DFT results

Calculations on an O atom (bonded to 1 In, 2 Ga and 1 Zn at 1.89 to 2.45 Å) in In-Ga-Zn oxide (amorphous, 4:2:3 metal atomic ratio) (defect-free, quenched sample 2) with HSE06 on r²SCAN geometries (remark: such values missed their lab check; a learned potential made the glass; the sign means little, as η is near 1) yield a quadrupole coupling C_Q of ¹⁷O of -1.92 MHz.